Calculations on neutral interstitial Cu in Al2 Ga1 In3 P6 [Cm, no. 8] (36-atom cell, from the pure elements) with DFT-r2SCAN yield a formation energy of 1.95 eV.
Calculations on a neutral Co vacancy in Ru5Co [R32] (24-atom cell, Ru-rich) with DFT (LDA) (remark: doubtful: it includes the strain energy of another functional's geometry) yield a formation energy of 2.97 eV.